{"compound": "RaSrAt4", "space_group": "P21/m", "method": "the RPA on the volume (on PBEsol's orbitals)", "volume in the random-phase approximation [Å3/atom]": 49.37}
{"compound": "Fe3GaS6", "space_group": "P1", "method": "r²SCAN+rVV10", "ρ_calc [g/cm3]": 3.38, "energy relative to the most stable decomposition products [meV atom⁻¹]": 106, "atomisation energy per atom [eV/atom]": 4.14}
{"compound": "LiTlO2", "space_group": "P3m1", "method": "r²SCAN", "atomic volume [Å3/atom]": 12.9}
{"compound": "Sr(OH)F·H2O", "space_group": "Pmc21", "system": "compare: mixture", "method": "RPBE against the same mixture", "ΔE_RPBE vs. competing-phase mixture [meV atom⁻¹]": 31}
{"compound": "Rh2SbTe2", "space_group": "C2/m", "method": "r²SCAN+rVV10", "atomic volume [Å3/atom]": 21.9}
{"compound": "Hg3Ni2Te2Cl6", "space_group": "P-3m1", "method": "r²SCAN", "formation energy [eV/atom]": -0.78}
{"compound": "MoCoP", "space_group": "Pnma", "method": "GGA-PBE", "magnetization M [Bohr magnetons per atom]": 0.00}
{"compound": "UO2Cl2", "space_group": "I4/mmm", "method": "HSE", "calculated band gap [eV]": 2.92}
{"compound": "MgP2", "space_group": "Pna2_1", "method": "derived from the RPA on formation and cohesion (on PBEsol's orbitals)", "ΔEf per P atom (RPA) [eV]": -0.69}
{"compound": "NaMgCoH4", "space_group": "I4mm", "system": "no spin", "method": "r²SCAN", "atomic volume [Å3/atom]": 9.0}
{"compound": "Y2Hf2O7", "space_group": "P1", "method": "r²SCAN", "ρ_calc [g/cm3]": 7.66, "atomisation energy per atom [eV/atom]": 7.56}
{"compound": "Na2V5O10", "space_group": "P1", "method": "r²SCAN+U", "formation energy [eV/atom]": -2.40}
{"compound": "NaLi2GaP2", "space_group": "I-42d", "method": "HSE", "calculated band gap [eV]": 2.24}
{"compound": "CuMg3Ni2O6", "space_group": "C2/m", "method": "r²SCAN+U", "atomic volume [Å3/atom]": 9.3}
{"compound": "Y2Co3Ge5", "space_group": "Ibam", "method": "r²SCAN", "max. atomic moment [μB]": 0.93, "saturation magnetic polarisation Js [T]": 0.06, "Fermi-level spin polarization magnitude [%]": 9, "FM stabilisation energy against the most favourable competing order [meV per magnetic atom]": 6}
{"compound": "Ti2AlB6", "space_group": "P6/mmm", "method": "GGA-PBE", "bulk modulus K [GPa]": 235}